Crystal, Space group, Functional, Result
HgGeTe, "P3m1, trigonal", r2SCAN+rVV10, E_f 0.02 eV/atom
Y3VO6, "Cmc21, orthorhombic", "Meep, on r2SCAN+U with the gap of HSE06", wire-grid PER at 193 nm 9.6 dB; transmittance of the wire-grid polariser at a wavelength of 193 nm 50 %